DFT results

[HSE06+D3] CuAgB2O4 (space group C2): cell volume per atom = 11.8 Å³ per atom
[GGA-PBEsol] NaLiZrSe3 (space group C2/m), under biaxial strain of -0.8% in the (001) plane: strain energy = 0.800 meV atom⁻¹, average in-plane stress (tensile positive) = -0.745 GPa
[HSE06 hybrid DFT] Sr3GeO5 (space group P-43m): calculated lowest direct bandgap = 3.857 eV
[HSEsol] Ga2AlPAs2 (space group Cm): calculated band gap = 2.01 eV
[WC] NbCoPb (space group F-43m), at the lattice parameters of NbIrPb: largest local spin magnetic moment μ_spin = 0.000 Bohr magnetons
[r2SCAN+rVV10] FePd2Rh (space group I-4m2), at 4 gigapascals: calculated band gap = 0.00 eV
[r2SCAN meta-GGA] RuCo2NiSi8 (space group P4/mmm), +3% biaxial strain in the (001) plane: out-of-plane strain ε⊥ for the (001) orientation = -4.394 %
[HSE06 hybrid DFT] ordered Hg0.2Zn0.8S (space group I-4), under biaxial strain of +1.6% in the (001) plane: calculated lowest direct bandgap = 2.459 eV